[r2SCAN on r2SCAN+rVV10 geometries] hydroxylated m-HfO2(-111) with terminal and bridging OH coverages of 2.3 and 2.3 nm⁻², surface Hf atom (bonded to 6 O, and to O of the adsorbate; 1.8 Å below the adsorbate-free surface's top heavy atom) beside the adsorbed product of the step O-MoF5* + H2O → O-MoF4(OH)* + HF (earlier: MoF6 binds at O-H and loses F as HF), adsorbed at an areal density of 0.76/nm² (remark: the product may have lower forms): Q_Bader of Hf (ground state) = 2.66 e, final-state partial charge on Hf from Bader analysis, including the charge of the core hole = 2.82 e